monoclinic HfO2 (P21/c, No. 14), nearest-neighbor Sr_Hf–La_Hf pair; r2SCAN (remark: the host may rearrange around La_Hf–Sr_Hf(0); the host may rearrange around Sr_Hf(0)); binding energy (energy cost of separating the pair) for La_Hf (q = 0) + Sr_Hf (q = 0) -> (La_Hf-Sr_Hf) (q = 0) 0.70 eV